Computed values

When Ba2AlBiO6 in Fm-3m is calculated with GGA-PBEsol, the bulk modulus B is 141 GPa.
When MgGa₂ in P6/mmm, #191 is calculated with PET-OMat-S (machine-learned potential), the bulk modulus B is 47 GPa.
We ran HSE on La2GaAl2Ge in P-6m2 and found that its bulk modulus B is 74 GPa.
We ran GGA-PBEsol on CoPdCu₂N in P4/mmm, #123 and found that its bulk modulus B is 206 GPa.
We ran LDA on Pb₃Si₂ in R3̄m, #166 and found that its bulk modulus B is 48 GPa.
We ran EAM (force field) on Pt₂Cu₅Ni in I4/mmm, #139 and found that its bulk modulus B is 172 GPa.
We ran GAM on Ba2P in I41/amd and found that its bulk modulus B is 17 GPa.
When Zr6CSb in R-3 is calculated with HSE, the bulk modulus B is 117 GPa.
We ran PET-OMat-S (machine-learned potential) on K₂TlIn₃Br₆ in C2, #5 and found that its bulk modulus B is 15 GPa.
We ran MACE-MPA-0 (machine-learned potential) on Sc₂InGaO₆ in P3̄m1, #164 and found that its bulk modulus B is 148 GPa.
When CaYCuS₃ in C2/m, #12 is calculated with GGA-PBEsol, the bulk modulus B is 64 GPa.
When InAl₃P₂Sb₂ in Cm, #8 is calculated with PET-OMat-S (machine-learned potential), the bulk modulus B is 58 GPa.
We ran PET-MAD-S 1.6 (machine-learned potential) on SnPb2ZnSeTe3 in Pm and found that its bulk modulus B is 26 GPa.
We ran GGA-PBEsol on Hf₃MoC₂Si₂ in P3m1, #156 and found that its bulk modulus B is 190 GPa.
When Ti₂VAlC₂ in P3m1, #156 is calculated with GGA-PBEsol, the bulk modulus B is 178 GPa.
When MgSc2Cd in P4/mmm is calculated with GGA-PBEsol, the bulk modulus B is 63 GPa.
We ran r²SCAN on B₂CTe in I4̄2d, #122 and found that its bulk modulus B is 170 GPa.
When Zr₂Co₂NiPd in C2/m, #12 is calculated with GGA-PBEsol, the bulk modulus B is 195 GPa.
When antifluorite Mg₂Sn in Fm3̄m, #225 is calculated with GGA-PBEsol, the bulk modulus B is 44 GPa. Measurements on it find a bulk modulus of 41 GPa.
When Al3As3Si3Se2S in P31m is calculated with PET-OMat-S+D3(BJ) (machine-learned potential), the bulk modulus B is 32 GPa.
We ran HSE on Sc₂MoAl₂Ga in C2/m, #12 and found that its bulk modulus B is 116 GPa.
When Hf2N2O in I4/mmm is calculated with GGA-PBEsol, the bulk modulus B is 170 GPa.
When HfZrCo₄ in F4̄3m, #216 is calculated with MACE-MPA-0 (machine-learned potential), the bulk modulus B is 175 GPa.
We ran SevenNet-l3i5 (machine-learned potential) on CaZrCu₂ in P4/mmm, #123 and found that its bulk modulus B is 77 GPa.
When Cd₄SSeTe₂ in I4̄2m, #121 is calculated with PET-MAD-S 1.6 (machine-learned potential), the bulk modulus B is 44 GPa.
When TiPdS₂ in P6̄m2, #187 is calculated with GGA-PBEsol, the bulk modulus B is 103 GPa.
When Ba2Zn4Al2SiGe in Amm2 is calculated with HISS, the bulk modulus B is 58 GPa.
When TiSi5C6 in P3m1 is calculated with GGA-PBEsol, the bulk modulus B is 210 GPa.
When MgBeZn₄S₆ in P3m1, #156 is calculated with PET-OMat-S (machine-learned potential), the bulk modulus B is 68 GPa.
When WCo₃Al₂ in P4/mmm, #123 is calculated with EAM (force field) (remark: doubtful: it relaxed to a cell whose proportions differ from the given one's by over 8%), the bulk modulus B is 122 GPa.
We ran PET-MAD-S 1.6 (machine-learned potential) on HgSn₂ZnTe₄ in C2/m, #12 and found that its bulk modulus B is 44 GPa.
We ran GGA-PBEsol on ZrTa in P4/nmm, #129 and found that its bulk modulus B is 129 GPa.